DFT results

| crystal | symmetry | functional | width of the hyperbolic energy window [eV] | CIELAB chroma C*ab | lightness index L* | a* | b* color value (+ yellow, − blue) | plasma energy (minimum over polarisation directions) [eV] |
|---|---|---|---|---|---|---|---|---|
| Ta2S | P4/nmm | DFT (r2SCAN) | 0.00 | 7 | 77 | 3 | 6 | 2.63 |
| KInBi | #129 | r2SCAN+rVV10 | 0.58 | 7 | 72 | 0.00 | 7 | 1.09 |
| MgAuAl | #129 | DFT (r2SCAN) | 0.00 | 11 | 83 | 9 | 5 | 5.42 |
| Ca₂GeSi | #38 | DFT (r2SCAN) | 0.03 | 6 | 70 | -5 | -4 | 1.98 |
| C54 titanium digermanide | - | DFT (r2SCAN) | 0.00 | 3 | 77 | 0.00 | -3 | 4.89 |
| ThAsTe₂ | #63 | r2SCAN+rVV10 | 1.17 | 2 | 72 | 1 | 1 | 1.45 |
| LiCu₂Al₄ | #166 | DFT (r2SCAN) | 0.00 | 10 | 81 | -5 | -8 | 6.26 |
| Na₃IrB | #129 | DFT (r2SCAN) | 0.00 | 18 | 78 | 4 | 17 | 1.85 |